First-principles data

When Hf2ZrSnO8 (Pm) is calculated with GGA-PBE (remark: doubtful: the cell and its end members may not have kept one structure), the energy relative to the composition-weighted average of HfZrO<sub>4</sub> and HfSnO<sub>4</sub> in their P21/m forms is 10.26 meV/atom.